First-principles data

Within DFT (r2SCAN), La$_3$BiS$_6$ [Pmn2$_1$] is found to have a formation energy from the elements of -1.98 eV per atom.